r²SCAN+rVV10 run on Si0.5Ge0.5(100)-(2×1), with one H on each dimer atom, etch step (*Ge)(*GeH)(*Si)Si(OH) + H2O(g) + H2O(g) → (*Ge)(*GeH)Si(OH)2 + *SiH + H2O(g) (H2O breaking the Si-Si back bond, with a second H2O as the proton's relay), at the Si that starts bonded to O at 1.66, Si at 2.36, Ge at 2.41 and Ge at 2.47 Å, whose 2.36 Å bond breaks, 1.22 nm² cell (remark: one random arrangement of the alloy) finished: out-of-plane dipole change per cell at the transition state (relative to the surface before reaction, positive outwards) = 0.25 e Å, Δμ per cell along the outward normal (final minus initial surface, any gaseous product removed) = -0.01 e Å
r²SCAN+rVV10 run on Si(111):H, reaction SiCl4(g) + H* → SiCl3* + HCl(g) (exchange with a surface group; the two bonds swap partners) at a surface Si atom, 1.15 nm² cell finished: surface-normal dipole of the simulation cell at the TS minus that of the surface before reaction (positive outwards) = -0.31 e Å, Hirshfeld charge on the reacting H atom in the transition state = -0.04 e, Hirshfeld charge on the reacting Cl atom in the transition state = -0.17 e, Δμz per cell (z outward, surface after the step minus surface before, any gaseous product removed) = -0.20 e Å
r²SCAN+rVV10 run on (0001) surface of β-Si3N4 terminated by NH2 (6.0 nm⁻²) and NH (6.0 nm⁻²), etch step (*N)2(*NH)SiF + NH3(g) → (*N)2SiF(NH2)···*NH2 (NH3 adding across the Si-N back bond (to *NH)), 1.50 nm² cell finished: out-of-plane dipole change per cell with the reaction products still adsorbed (relative to the surface before reaction, positive outwards) = 0.14 e Å
r²SCAN+rVV10 run on α-cristobalite SiO2 cut along the (101) plane and hydroxylated to 4.9 Q³ Si–OH groups per nm², etch step (*O)3SiCl + HF(g) + H2O(g) → (*O)3SiF + HCl(g) + H2O(g) (HF replacing Cl, with H2O as the proton's relay), 1.63 nm² cell finished: Δμ per cell along the outward normal (final minus initial surface, any gaseous product removed) = 0.05 e Å
r²SCAN+rVV10 run on H/Ge(110) at a coverage of one H on every top-layer Ge atom, etch step (*Ge)(*GeH)2GeH + H2O(g) + H2O(g) → (*GeH)2GeH(OH) + *GeH + H2O(g) (H2O breaking the Ge-Ge back bond, with a second H2O as the proton's relay), 1.36 nm² cell finished: Δμ per cell along the outward normal (final minus initial surface, any gaseous product removed) = 0.12 e Å